First-principles data

compound	system	theory	remark	result
amorphous InGaZnO4 cooled from the melt at 270 K/ps	O atom (bonded to 1 In, 1 Ga and 2 Zn at 1.89 to 2.31 Å), defect-free, melt-quenched sample 7	HSE06 on r2SCAN geometries	such values missed their lab check; a learned potential made the glass	quadrupole coupling C_Q of ¹⁷O -1.66 MHz
a-In–Ga–Zn–O with cation ratio In:Ga:Zn = 1:1:2	O atom (bonded to 1 In, 1 Ga and 2 Zn; to 1 In, 1 Ga and 1 Zn without the defect; 3.96 Å from the defect) at interstitial H (charge -1; as H on metal; nearest metals Ga at 1.6 Å, Zn at 2.1 Å, Ga at 2.6 Å, Zn at 2.7 Å and Ga at 3.1 Å)	LAK on r2SCAN geometries	such values missed their lab check; a learned potential made the glass; usually not the lowest form at this charge	quadrupole coupling C_Q of ¹⁷O -2.89 MHz
am-Ga2O3	O atom (bonded to 3 Ga; 2.60 Å from the defect) at an O vacancy holding one H (charge +1; as H on metal; the missing O was bonded to 3 Ga; nearest metals Ga at 1.7 Å, Ga at 2.0 Å, Ga at 2.0 Å, Ga at 2.9 Å and Ga at 3.1 Å)	DFT-r2SCAN	such values missed their lab check; a learned potential made the glass	quadrupole coupling C_Q of ¹⁷O 5.92 MHz; field-gradient asymmetry η 0.27
a-In–Ga–Zn–O with cation ratio In:Ga:Zn = 1:3:2	O atom (bonded to 2 Ga and 1 Zn; 3.98 Å from the defect) at interstitial H (charge -1; as a hydroxyl; nearest metals Zn at 2.3 Å, Ga at 2.4 Å, Ga at 2.4 Å, In at 2.8 Å and In at 3.2 Å)	DFT-r2SCAN	such values missed their lab check; a learned potential made the glass; metals trap two of the electrons, and in HSE06 such forms are almost never as stable as charge +1; includes a lasting rearrangement of the glass	quadrupole coupling C_Q of ¹⁷O 5.47 MHz; field-gradient asymmetry η 0.32
amorphous GaZnO_x (Ga/Zn = 1/5)	O atom (bonded to 1 Ga and 2 Zn; 2.57 Å from the defect) at interstitial H (charge +1; as a hydroxyl; nearest metals Zn at 2.6 Å, Zn at 2.7 Å, Zn at 2.8 Å, Zn at 3.0 Å and Zn at 3.0 Å)	HSE06 on r2SCAN geometries	such values missed their lab check; a learned potential made the glass; includes a lasting rearrangement of the glass	quadrupole coupling C_Q of ¹⁷O 4.21 MHz
am-In2O3	O atom (bonded to 4 In; 3.16 Å from the defect) at an O vacancy holding one H (charge +1; as H on metal; the missing O was bonded to 3 In; nearest metals In at 1.9 Å, In at 2.0 Å, In at 2.9 Å, In at 3.6 Å and In at 3.7 Å)	LAK on r2SCAN geometries	such values missed their lab check; a learned potential made the glass; the sign means little, as η is near 1	quadrupole coupling C_Q of ¹⁷O 2.63 MHz
amorphous Ga-Zn oxide (Ga:Zn = 5:1)	O atom (bonded to 3 Ga; 3.79 Å from the defect) at an O vacancy holding one H (charge +1; as H on metal; the missing O was bonded to 3 Ga; nearest metals Ga at 1.8 Å, Ga at 2.0 Å, Ga at 2.0 Å, Zn at 3.2 Å and Ga at 3.4 Å)	HSE06 on r2SCAN geometries	such values missed their lab check; a learned potential made the glass; includes a lasting rearrangement of the glass	quadrupole coupling C_Q of ¹⁷O 6.53 MHz
a-In–Ga–Zn–O with cation ratio In:Ga:Zn = 3:1:2	O atom (bonded to 1 In, 1 Ga and 1 Zn; 3.01 Å from the defect) at an O vacancy (charge +2; the missing O was bonded to 2 In, 1 Ga and 1 Zn; nearest metals In at 2.1 Å, In at 2.3 Å, Ga at 2.4 Å, Zn at 2.9 Å and Ga at 3.3 Å)	HSE06 on r2SCAN geometries	such values missed their lab check; a learned potential made the glass; includes a lasting rearrangement of the glass	quadrupole coupling C_Q of ¹⁷O 5.26 MHz
amorphous InZnO_x (In/Zn = 1/3)	O atom (bonded to 1 In and 4 Zn at 2.00 to 2.22 Å), defect-free, melt-quenched sample 2	LAK on r2SCAN geometries	such values missed their lab check; a learned potential made the glass	quadrupole coupling C_Q of ¹⁷O 0.70 MHz
a-In–Ga–Zn–O with cation ratio In:Ga:Zn = 10:1:1	O atom (bonded to 4 In; 3.02 Å from the defect) at an O vacancy (charge +2; the missing O was bonded to 4 In; nearest metals In at 2.3 Å, In at 2.4 Å, In at 2.4 Å, In at 2.8 Å and In at 3.4 Å)	HSE06 on r2SCAN geometries	such values missed their lab check; a learned potential made the glass	quadrupole coupling C_Q of ¹⁷O 1.82 MHz
amorphous In-Ga-Zn oxide (In:Ga:Zn = 5:1:6)	O atom (neighbours Zn at 1.98 Å (which has 4 O), In at 2.07 Å (4 O), Zn at 2.09 Å (4 O), Zn at 2.13 Å (4 O); 2.54 Å from the defect) at an O vacancy (charge +2; the missing O was bonded to 2 In and 2 Zn; nearest metals In at 2.5 Å, Zn at 2.6 Å, Zn at 2.6 Å, Zn at 2.6 Å and In at 2.7 Å)	DFT-r2SCAN	such values missed their lab check; a learned potential made the glass	quadrupole coupling C_Q of ¹⁷O -3.55 MHz; field-gradient asymmetry η 0.54
amorphous In-Ga-Zn oxide (In:Ga:Zn = 4:1:1)	O atom (bonded to 3 In and 1 Ga; to 2 In, 1 Ga and 1 Zn without the defect; 3.82 Å from the defect) at an O vacancy (charge 0; the missing O was bonded to 2 In and 1 Ga; nearest metals In at 1.6 Å, In at 1.8 Å, Ga at 2.8 Å, In at 3.2 Å and In at 3.9 Å)	LAK on r2SCAN geometries	such values missed their lab check; a learned potential made the glass; includes a lasting rearrangement of the glass	quadrupole coupling C_Q of ¹⁷O 2.36 MHz
a-In–Ga–Zn–O with cation ratio In:Ga:Zn = 2:1:2	O atom (bonded to 1 In, 1 Ga and 2 Zn; to 1 In and 2 Zn without the defect; 2.63 Å from the defect) at interstitial H (charge -1; as H on metal; nearest metals In at 1.9 Å, In at 2.0 Å, Zn at 3.1 Å, Zn at 3.3 Å and Zn at 3.5 Å)	DFT-r2SCAN	such values missed their lab check; a learned potential made the glass; usually not the lowest form at this charge; includes a lasting rearrangement of the glass; the sign means little, as η is near 1	quadrupole coupling C_Q of ¹⁷O 1.28 MHz; field-gradient asymmetry η 1
a-In–Ga–Zn–O with cation ratio In:Ga:Zn = 2:3:1	O atom (bonded to 1 In and 2 Ga; 3.08 Å from the defect) at interstitial H (charge +1; as a hydroxyl; nearest metals Ga at 2.4 Å, Zn at 2.8 Å, In at 2.8 Å, In at 3.4 Å and In at 3.5 Å)	DFT-r2SCAN	such values missed their lab check; a learned potential made the glass	quadrupole coupling C_Q of ¹⁷O 4.89 MHz; field-gradient asymmetry η 0.11
a-In–Ga–Zn–O with cation ratio In:Ga:Zn = 2:2:1	O atom (bonded to 2 In, 1 Ga and 1 Zn at 1.86 to 2.23 Å), defect-free, melt-quenched sample 1	LAK on r2SCAN geometries	such values missed their lab check; a learned potential made the glass	quadrupole coupling C_Q of ¹⁷O 0.97 MHz
amorphous In-Zn oxide (In:Zn = 1:5)	O atom (bonded to 4 Zn; 2.96 Å from the defect) at interstitial H (charge -1; as a hydroxyl; nearest metals Zn at 2.4 Å, Zn at 2.4 Å, Zn at 2.6 Å, Zn at 2.8 Å and Zn at 2.9 Å)	LAK on r2SCAN geometries	such values missed their lab check; a learned potential made the glass; it may ionize in a larger cell; metals trap two of the electrons, and in HSE06 such forms are almost never as stable as charge +1; includes a lasting rearrangement of the glass; the sign means little, as η is near 1	quadrupole coupling C_Q of ¹⁷O 1.53 MHz